Simulation summary

the gas-phase ion-pair formation e⁻ + InMe2Cl → InMe2⁺ + Cl⁻ + e⁻ was studied in PBE0-D3(BJ)//ωB97X-D3(BJ) (remark: not checked against measurements), where its thermochemical threshold energy at 0 K equals 6.57 eV.
the gas-phase dissociative electron attachment e⁻ + Hf(OMe)3(SMe) → Hf(OMe)2(SMe) + OCH3⁻ was studied in ωB97M-V//ωB97X-D3(BJ) (remark: not checked against measurements), where its thermochemical threshold energy at 0 K equals 3.73 eV.
the MoHF4 + H⁺ + 2e⁻ channel in the electron ionization of gas-phase MoH2F4 was studied in CCSD(T)//ωB97X-D3(BJ) (remark: not checked against measurements), where its thermochemical threshold energy at 0 K equals 15.19 eV.
the reaction RuHCl(g) + e⁻ → RuCl⁺(g) + H(g) + 2e⁻ was studied in r²SCAN-D4//ωB97X-D3(BJ) (remark: not checked against measurements; a ground state's spin is unsure), where its thermochemical threshold energy at 0 K equals 10.63 eV.
the SeO(OH) + O⁻ channel of DEA to gaseous SeO2(OH) was studied in CCSD(T)//ωB97X-D3(BJ) (remark: not checked against measurements), where its thermochemical threshold energy at 0 K equals 1.18 eV.
Within PBE0-D3(BJ)//ωB97X-D3(BJ), the gas-phase ion-pair formation e⁻ + WOF → WF⁺ + O⁻ + e⁻ (remark: not checked against measurements) is found to have a thermochemical threshold energy at 0 K of 14.25 eV.
the gas-phase dissociative ionization e⁻ + Mo(CO)4(CNMe) → Mo(CO)3(CNMe) + CO⁺ + 2 e⁻ (CNMe: methyl isocyanide) was studied in ωB97M-V//ωB97X-D3(BJ) (remark: not checked against measurements), where its thermochemical threshold energy at 0 K equals 15.71 eV.
Within CCSD(T)//ωB97X-D3(BJ), the gas-phase dissociative electron attachment e⁻ + AuCl(CNMe) → Au(CNMe)⁻ (as loosely held pieces) + Cl (CNMe: methyl isocyanide) (remark: not checked against measurements) is found to have a thermochemical threshold energy at 0 K of 2.85 eV.